Computed values

Within optB88-vdW on rev-vdW-DF2 geometries, an ordered monolayer of the thiol C7H8S (R-SH → RS* + ½ H2, R = benzyl) on bare (110) surface of RuAl (remark: this kind of calculation missed its lab check; r2SCAN+rVV10's magnetism here may be an artefact; at one density or more, a ring has leant over, and binds through its carbons) is found to have a surface density that minimises the energy per molecule, of the two values 3.19 and 3.99 of 3.19 molecules/nm².
Within BEEF-vdW on rev-vdW-DF2 geometries, an ordered monolayer of the sulfonic acid C10H5F17O3S (R-SO3H → RSO3* + H*, R = 1H,1H,2H,2H-perfluorodecyl, H* on a surface anion) on pristine m-ZrO2(-111) (remark: this kind of calculation missed its lab check) is found to have a surface density that minimises the energy per molecule, of the two values 2.25 and 3.38 of 2.25 molecules/nm².
Within BEEF-vdW on rev-vdW-DF2 geometries, an ordered monolayer of the amine C10H6F17N (R-NH2 → RNH2*, R = 1H,1H,2H,2H-perfluorodecyl) on (0001) face of bare cobalt (remark: this kind of calculation missed its lab check) is found to have a grafting density giving the lowest per-molecule energy (of 2.72, 3.17 and 3.81) of 2.72 molecules/nm².
An ordered monolayer of the amine C12H27N (R-NH2 → RNH2*, R = dodecyl) on bare Ta(110) was studied in r2SCAN+rVV10 on rev-vdW-DF2 geometries (remark: this kind of calculation missed its lab check), where its grafting density giving the lowest per-molecule energy (of 3.72, 4.35 and 5.21) equals 3.72 molecules/nm².